First-principles data

[hybrid DFT (HSE06)] α-GaN, Fe_Ga, charge -1, spin 2, about Cs symmetry, nucleus: Ga with 4 N at 1.92 to 1.96 Å, 3.15 Å from the atom with the most spin: C_Q(⁶⁹Ga) = -10.1 MHz, nuclear quadrupole coupling asymmetry η = 0.07, Voronoi spin population of the atom = 0.006 electrons, PAW-sphere s spin population of the atom = 0.002 electrons, atomic p spin population ρ_p (PAW sphere) = 0.003 electrons, integrated d spin density inside the atomic PAW sphere = 0.002 electrons